At the DFT (r2SCAN) level, Mg2CdS3 (I4/mmm) shows a net spin moment of 0.00 μB per atom.
At the r2SCAN+D4 level, Cu2TaS4 (I-42m) (remark: the magnetic order is undecided) shows a net spin moment of 0.00 μB per atom.
According to DFT (LDA), Zr5In7Ga5Sn3 (F222) has a net spin moment of 0.00 μB per atom.
At the DFT (r2SCAN) level, Sc2TaAlC2 (P63/mmc) shows a net spin moment of 0.00 μB per atom.
According to r2SCAN+rVV10, ikunolite (Bi4S3) has a net spin moment of 0.00 μB per atom.
According to hybrid DFT (HSE06), Cd2GeSiN4 (Pc) has a net spin moment of 0.00 μB per atom.
According to r2SCAN+U, Rb2CoTe3O12 (R-3m) has a net spin moment of 0.00 μB per atom.
At the DFT (r2SCAN) level, Zr7TiNi7As8H (Pm) shows a net spin moment of 0.00 μB per atom.
According to r2SCAN+rVV10, Ni5Ge2Bi (P63/mmc) has a net spin moment of 0.00 μB per atom.
According to revTPSS, Ti3PtAuC2 (P2/m) has a net spin moment of 0.00 μB per atom.
At the hybrid DFT (HSE06) level, Lu6WO12 (R-3) shows a net spin moment of 0.00 μB per atom.
According to DFT (r2SCAN), Na2SrMg(PO4)2 (C2/c) has a net spin moment of 0.00 μB per atom.
According to DFT (r2SCAN), Cr2Ti2N5 (C2/m) has a net spin moment of 0.00 μB per atom.
According to DFT (r2SCAN), SrAl3 (Cmcm) has a net spin moment of 0.00 μB per atom.
At the HSE06+D3 level, indium sulfide (In2S3) (Cc) shows a net spin moment of 0.00 μB per atom.
According to DFT (PBEsol), Ti2V10W3Ag5 (P4/mmm) has a net spin moment of 0.00 μB per atom.
According to DFT (r2SCAN), Mg4PoSe3 (P-3m1) has a net spin moment of 0.00 μB per atom.
At the DFT (r2SCAN) level, Cr3Nb9S16 (P-6) shows a net spin moment of 0.00 μB per atom.
According to DFT (r2SCAN), Rb2Sc6S9 (P-31m) has a net spin moment of 0.00 μB per atom.
According to r2SCAN+U, Ba4Mn4MoO3(PO4)(P2O7)3 (P1) has a net spin moment of 0.00 μB per atom.
At the r2SCAN+rVV10 level, Cu3FeS4 (I-42m) shows a net spin moment of 0.38 μB per atom.
According to r2SCAN+rVV10, Ca6Bi2S3 (C2/m) has a net spin moment of 0.00 μB per atom.
At the DFT (r2SCAN) level, K4MgAl2SiO8 (P-4) shows a net spin moment of 0.00 μB per atom.
According to DFT (PBEsol), La2AlIrO6 (P21/c) has a net spin moment of 0.00 μB per atom.